| Compound | Symmetry | Functional | Electronic density of states near the Fermi level (within about 0.4 eV) [states/eV per atom] |
|---|---|---|---|
| ε-TaN | No. 189 | HSE06 | 0.076 |